Computed values

- BGdO5Si in P31: r2SCAN energy of formation -3.20 eV/atom
- L12 Co3Pt: r2SCAN energy of formation -0.08 eV/atom
- GaGeSiP in Pmn21: r2SCAN+rVV10 energy of formation -0.24 eV/atom
- Ca2FGa3O12Si3 in P21/m: r2SCAN energy of formation -2.84 eV/atom
- As3Cs2NaO9 in P21/c: r2SCAN energy of formation -1.64 eV/atom
- ScO in Pmmn: r2SCAN energy of formation -3.14 eV/atom
- NaMgP7 (sodium magnesium phosphide) in P213: r2SCAN+rVV10 energy of formation -0.27 eV/atom
- K3FeO4 in P212121: r2SCAN+U energy of formation -1.53 eV/atom
- La6Ni6P16S in Cm: r2SCAN energy of formation -1.04 eV/atom
- Lu2Ti2O7 (lutetium titanium oxide) in C2/m: HSE06 energy of formation -3.47 eV/atom
- ZrPdSn in F-43m: r2SCAN energy of formation -0.86 eV/atom
- B2FeO6Sc in R-3: r2SCAN+U energy of formation -2.77 eV/atom
- AsS3Sc in Pnma: r2SCAN energy of formation -1.11 eV/atom
- Ti-Fe-Co-Al compound TiFe4CoAl2 in R3m: r2SCAN energy of formation -0.23 eV/atom
- Ti-Ta compound TiTa in P4/nmm: r2SCAN energy of formation 0.07 eV/atom
- TiGeWO6 in Cc: r2SCANh energy of formation -2.35 eV/atom
- Os2Si3 (osmium silicide) in Pbcn: r2SCAN energy of formation -0.45 eV/atom; vs experimental value: formation enthalpy -49.5 kcal/mol (298 K)
- Tm6YS8 (thulium yttrium sulfide) in Fm-3m: r2SCAN energy of formation -2.30 eV/atom
- LiO6TiWZn in R3: r2SCAN+rVV10 energy of formation -2.47 eV/atom
- Ba4SrO5 (barium strontium oxide) in I4/mmm: HSE06 energy of formation -2.58 eV/atom
- Pd-Au-Zn compound Pd2AuZn in P4/mmm: r2SCAN energy of formation -0.40 eV/atom
- Ag2CdGeTe4 in I-42m: HSE06+D3 energy of formation -0.15 eV/atom
- NaCl-type BiLa: r2SCAN+rVV10 energy of formation -1.30 eV/atom; vs experimental value: formation enthalpy -53 kcal/mol (NaCl type)
- Cu2AlGe2Si2BAs8 in P-4: HSE06 energy of formation -0.09 eV/atom
- Co4SiO8 in F-43m: r2SCAN+U energy of formation -1.52 eV/atom
- NaV2Co2Sb3 (sodium vanadium cobalt antimonide) in P3m1: r2SCAN energy of formation -0.26 eV/atom
- Ag4PbNiO6 (silver lead nickel oxide) in P312: r2SCAN+U energy of formation -0.55 eV/atom
- Mn5Sn7 in I4mm: r2SCAN energy of formation 0.04 eV/atom
- Ge2O6Pd in P-31m: HSE06 energy of formation -1.11 eV/atom
- ScNbN2 in P63/mmc: r2SCAN energy of formation -1.87 eV/atom
- BaCd2Zn2Se5 (barium cadmium zinc selenide) in P-4m2: r2SCAN+rVV10 energy of formation -1.07 eV/atom
- Cs8AuTl6In5 in P63/m: r2SCAN+rVV10 energy of formation -0.28 eV/atom